MACE-MPA-0 (machine-learned potential) gives MgZnO$_2$ [Ama2] a heat of formation of -2.15 eV atom⁻¹.
PBE gives PtPdSi$_2$ [Pmn2$_1$] (remark: doubtful: it includes the strain energy of another functional's geometry) a heat of formation of -0.56 eV atom⁻¹.
PBE gives PtPdTe4 [P21/c] (remark: doubtful: it includes the strain energy of another functional's geometry) a heat of formation of -0.26 eV atom⁻¹.
MACE-MPA-0 (machine-learned potential) gives Ta$_2$GaAg$_5$ [P$\bar{4}$m2] a heat of formation of 0.36 eV atom⁻¹.
SevenNet-0 (machine-learned potential) predicts that ZnCdAl$_4$O$_8$ [Amm2] has a heat of formation of -2.43 eV atom⁻¹.
PET-OMAD-S (machine-learned potential) predicts that Si2C [C2221] has a heat of formation of 0.33 eV atom⁻¹.
r²SCAN+D3(BJ) gives delta-GaSe [P63mc] a heat of formation of -0.68 eV atom⁻¹. In experiments on GaSe (phase not stated), the formation enthalpy is -161.2 kJ/mol, or -0.8354 eV/atom.
MACE-MPA-0 (machine-learned potential) gives Ba$_2$ZrTiO$_6$ [P4mm] a heat of formation of -3.30 eV atom⁻¹.